Task: estimate the r2SCAN-D4/SMD//B3LYP-D4 result for the aqueous cleavage of the Si-N bond of Si(SiH3)2(NH2)-NHSiH3 (a cluster model of silicon-rich nitride) by water (helped by H3PO4) (3 extra explicit H2O, [etchant] = 1 M, associative pathway) (remark: this method missed its lab check).
Answer: Gibbs free energy of the reactant complex relative to the separated reactants at 25 °C -2.7 kJ mol⁻¹, relative Gibbs energy of intermediate 1 (adduct, 25 °C, separated reactants = 0) -9.5 kJ mol⁻¹, Gibbs free energy of the second transition state (H transfer) relative to the separated reactants at 25 °C -4.2 kJ mol⁻¹, ΔG of the second intermediate vs. separated reactants (adduct, 25 °C) -26.6 kJ mol⁻¹, Gibbs energy ΔG of transition state 3 (silicon–oxygen bond formation) at 25 °C with respect to the reactants at infinite separation 9.6 kJ mol⁻¹ and ΔG(INT3, adduct) vs. separated reactants at 25 °C 1.4 kJ mol⁻¹

Q: What does LC-ωPBE-D3(BJ)/SMD//B3LYP-D4 give for the aqueous etching reaction in which HF acts with H₃PO₄ to split the Si–N bond of Si(NH₂)₂(OH)-N(SiH₃)₂ (a model cluster for Si3N4) (reactants plus 3 explicit H2O, preformed etchant complex conc. 1 M, associative mechanism) (remark: this method missed its lab check)?
A: The Gibbs free energy of the reactant complex relative to the separated reactants at 25 °C is -7.2 kJ mol⁻¹, the relative Gibbs energy of intermediate 1 (adduct, 25 °C, separated reactants = 0) is -31.8 kJ mol⁻¹, the Gibbs free energy of TS2 (2 H transfers) relative to the separated reactants at 25 °C is -13.8 kJ mol⁻¹, the ΔG of the second intermediate vs. separated reactants (adduct, 25 °C) is -69.3 kJ mol⁻¹, the relative Gibbs energy of transition state 3 (Si-F formation and 2 H transfers, separated reactants = 0, 25 °C) is -27.1 kJ mol⁻¹ and the ΔG(INT3, adduct) vs. separated reactants at 25 °C is -102.8 kJ mol⁻¹.

Task: estimate the PBE0-D3(BJ)/SMD//B3LYP-D4 result for the aqueous cleavage of the B-O bond of BF2-OSi(OH)3 (a cluster model of borosilicate glass) by F⁻ with NH4⁺ (3 further explicit waters, etchant at 1 mol/L, its parts already together, associative path) (remark: this method missed its lab check).
Answer: Gibbs free energy of the reactant complex relative to the separated reactants at 25 °C 8.0 kJ mol⁻¹, relative Gibbs energy of the intermediate adduct (25 °C, separated reactants taken as zero) -52.2 kJ mol⁻¹, Gibbs energy of the second transition state relative to the separated reactants (B-F forms, B-O breaks and H transfer, 25 °C) 29.5 kJ/mol and ΔGPC relative to isolated reactants (T = 25 °C) -66.4 kJ mol⁻¹

Task: estimate the PBE0-D3(BJ)/SMD//B3LYP-D4 result for the aqueous oxidation of the Si-Si bond of SiH(OSiH3)2-SiH3 (a cluster model of silicon's native oxide) by H2O2 with HF (3 further explicit waters, etchant at 1 mol/L, its parts already together, one-step oxidation) (remark: this method missed its lab check).
Answer: Gibbs free energy of the reactant complex relative to the separated reactants at 25 °C 33.1 kJ mol⁻¹, activation Gibbs energy ΔG‡ with respect to separated reactants, 2 Si–O bonds forming as Si–Si and O–O bonds break, with 4 H transfers, 25 °C 95.3 kJ mol⁻¹ and ΔGPC relative to isolated reactants (T = 25 °C) -503.1 kJ mol⁻¹

Q: What does PBE0-D3(BJ)/SMD//B3LYP-D4 give for the aqueous cleavage of the Si-C bond of SiF3-CH=CH2 (a cluster model of a low-k film, as made or after a plasma) by acid hydrolysis with H3O⁺ (3 extra explicit H2O, [etchant] = 1 M, associative pathway) (remark: this method missed its lab check; probably too high, as the hydronium must stay beside the bond)?
A: The Gibbs free energy of the reactant complex relative to the separated reactants at 25 °C is 37.4 kJ mol⁻¹, the relative Gibbs energy of the intermediate adduct (25 °C, separated reactants taken as zero) is 58.0 kJ mol⁻¹, the Gibbs energy of the second transition state relative to the separated reactants (Si-O forms, Si-C breaks and 2 H transfers, 25 °C) is 140.3 kJ/mol and the ΔGPC relative to isolated reactants (T = 25 °C) is -31.7 kJ mol⁻¹.

Q: What does LC-ωPBE-D3(BJ)/SMD//B3LYP-D4 give for acid hydrolysis of the Si–N bond in the SiCN cluster model SiF₃-N(CH₃)₂ by aqueous H₃O⁺ (3 extra explicit H2O, [etchant] = 1 M, associative pathway) (remark: this method missed its lab check)?
A: The Gibbs free energy of the reactant complex relative to the separated reactants at 25 °C is 40.8 kJ mol⁻¹, the relative Gibbs energy of TS1 (Si-O bond forming and H transfer, 25 °C, separated reactants taken as zero) is 52.9 kJ mol⁻¹, the relative Gibbs energy of the intermediate adduct (25 °C, separated reactants taken as zero) is -36.6 kJ mol⁻¹, the ΔG_TS2 (Si-N breaking + H transfer, T = 25 °C, relative to the free reactants) is 17.5 kJ mol⁻¹ and the ΔGPC relative to isolated reactants (T = 25 °C) is -86.8 kJ mol⁻¹.

Task: estimate the r2SCAN-D4/SMD//B3LYP-D4 result for the aqueous cleavage of the Si-N bond of Si(NH2)F2-N(SiH3)2 (a cluster model of silicon nitride) by H2F3⁻ (3 further explicit waters, etchant at 1 mol/L, associative path) (remark: this method missed its lab check).
Answer: Gibbs free energy of the reactant complex relative to the separated reactants at 25 °C 24.3 kJ mol⁻¹, relative Gibbs energy of TS1 (Si-F bond forming and H transfer, 25 °C, separated reactants taken as zero) 25.4 kJ mol⁻¹, relative Gibbs energy of intermediate 1 (adduct, 25 °C, separated reactants = 0) -17.8 kJ mol⁻¹, ΔG of the second intermediate vs. separated reactants (adduct, 25 °C) -39.2 kJ mol⁻¹, Gibbs free energy of TS3 (Si–F bond formation with H transfer) relative to the separated reactants at 25 °C -25.0 kJ mol⁻¹ and ΔG(INT3, adduct) vs. separated reactants at 25 °C -78.6 kJ mol⁻¹

Q: What does ωB97M-V/SMD//B3LYP-D4 give for the aqueous cleavage of the Si-B bond of SiF3-BH3⁻ (a cluster model of boron-doped silicon) by water (model with 3 extra explicit waters, reacting associatively in pure water) (remark: this method missed its lab check)?
A: The Gibbs free energy of the reactant complex relative to the separated reactants at 25 °C is 25.5 kJ mol⁻¹, the G(TS1) − ΣG(isolated reactants) at 25 °C (Si–O bond formation and 2 H transfers) is 121.6 kJ mol⁻¹, the relative Gibbs energy of intermediate 1 (adduct, 25 °C, separated reactants = 0) is 100.4 kJ mol⁻¹, the Gibbs free energy of the second transition state (H transfer) relative to the separated reactants at 25 °C is 141.1 kJ mol⁻¹, the ΔG of the second intermediate vs. separated reactants (adduct, 25 °C) is 4.8 kJ mol⁻¹ and the TS3 free energy vs. free reactants (Si-B bond rupture, 25 °C) is 23.6 kJ mol⁻¹.